Simulation summary

r2SCAN gives Al at the Σ11 (113)[1-10] symmetric tilt grain boundary in fcc Cu (substituting for Cu 2.2 Å from the boundary plane, one solute atom per 0.85 nm²) (remark: this method missed its lab check) an E_seg relative to a substitutional site in bulk Cu (negative if bound) of -0.02 eV.